## L12 NbIr3, Ir-site Mg, 8.33% Mg doping
PBEsol results
electronic DOS in a window of about ±0.4 eV centered on the Fermi energy: 0.478 states/eV per atom

## CaRuCoSi2 [I-4m2], neutral Ca vacancy, 25-atom supercell, referenced to the pure elements
r2SCAN results
defect formation energy: 3.78 eV

## LaYO2Te [I4mm], Te-site As, substituted fraction x = 1/5
r2SCAN results
total spin moment per cell: 1 μ_B

## TaNiGe [Pnma]
PBEsol+DMFT results
highest long-lived on-site d-electron moment in the paramagnetic (PM) phase: 0.045 μ_B
largest instantaneous d-shell moment m_inst: 0.996 μ_B
m*/m_band: 1.117

## Ni5Si [Cmmm]
HSEsol results
maximum local spin moment: 0.793 μ_B

## Mg3Au2Zn2 [Cmmm], neutral H interstitial, 28-atom supercell, referenced to the pure elements
rev-vdW-DF2 results
remark: doubtful: it includes the strain energy of another functional's geometry
defect formation energy: 0.63 eV

## BaMn2Al9 [P6/mmm], Al-site Sn (2-fold site), 5.56% Sn doping
PBEsol results
electronic DOS in a window of about ±0.4 eV centered on the Fermi energy: 0.488 states/eV per atom
spin polarisation in the vicinity of the Fermi level: -30.71 %
total spin moment per cell: 5.436 μ_B
maximum local spin moment: 1.308 μ_B

## LaYNiCu [Amm2], (010) surface, 5.6 Å film
PBEsol results
electronic DOS in a window of about ±0.2 eV centered on the Fermi energy: 0.949 states/eV per atom

## BaScAuS3 [Cmcm]
HSE06 results
calculated width of the largest electronic gap close to EF: 2.025 eV
calculated energy separation between the highest filled and lowest empty states: 2.025 eV

## LaPdGa5 [P4/mmm]
WC results
electronic DOS in a window of about ±0.4 eV centered on the Fermi energy: 0.419 states/eV per atom

## CdBiS2Cl [C2/m], Cl-site Te, substituted fraction x = 1/6
GW (G₀W₀@r2SCAN) results
remark: doubtful
calculated width of the largest electronic gap close to EF: 1.141 eV

## ZnGeN2 [R3m]
PBEsol results
lowest optical-branch frequency at the BZ center (negative for an imaginary mode): 119.2 1/cm

## FeRh5Ga4 [P4/mmm]
PBEsol results
elastic stiffness constant C13: 176.0 GPa
elastic stiffness constant C33: 300.8 GPa
elastic stiffness constant C44: 92.98 GPa
maximum local spin moment: 3.152 μ_B
Hill-averaged Poisson ratio: 0.338
vL (polycrystal): 5.486 km/s

## double perovskite Sr2CoReO6, neutral O vacancy (6-fold site), 30-atom supercell, referenced to the pure elements
PBEsol results
remark: doubtful
defect formation energy: 4.46 eV

## Al2Si2S5O [Cm]
BEEF-vdW results
enthalpy of formation: -1.07 eV per atom

## Sr6SeTe5 [C2/m]
r2SCAN results
mean atomic volume: 36.5 Å³/atom

## In3Ga2Al2As7 [P1], neutral As on the Al site (site 1 of 2), 28-atom simulation cell
r2SCAN results
mean outward displacement of first-shell atoms from the defect site: 0.134 Å
max. displacement of host atoms: 0.149 Å

## Nb2AlC MAX phase, Al-site Ag, 25% Ag doping
r2SCAN results
lattice parameter along the a axis: 3.113 Å
lattice parameter c: 14.03 Å
average of the 12 shortest interatomic distances from the doping site: 3.049 Å
lattice volume change on a per-atom basis: 1.260 %

## SrRh2Ga2(100) [I4/mmm], 4.3 Å thick film
PBEsol results
remark: doubtful
electronic DOS in a window of about ±0.2 eV centered on the Fermi energy: 0.531 states/eV per atom

## Sr2Pd4PSb3 [P-4m2], P-site Te, substituted fraction x = 1/4
r2SCAN+rVV10+SOC results
electronic DOS in a window of about ±0.4 eV centered on the Fermi energy: 0.455 states/eV per atom

## SrAs2Se2S2 [P1]
rSCAN results
mean atomic volume: 28.2 Å³/atom

## V3Te4Se2 [Cm]
MACE-MPA-0 (machine-learned potential) results
remark: doubtful: it includes the strain energy of another functional's geometry
enthalpy of formation: -0.45 eV per atom

## V11Mo [Immm]
HSE06 results
remark: doubtful: it includes the strain energy of another functional's geometry
enthalpy of formation: -0.03 eV per atom

## ScMn2Al5 [I4/mmm], neutral Al on the Sc site, 32-atom supercell, referenced to the pure elements
WC results
remark: doubtful: it includes the strain energy of another functional's geometry
defect formation energy: 2.62 eV